{"compound": "monoclinic Nb2TaPdSi4", "space_group": "Pm, monoclinic", "method": "PBEsol", "average nearest-neighbor distance at the 11-coordinate Ta site [Å]": 2.732}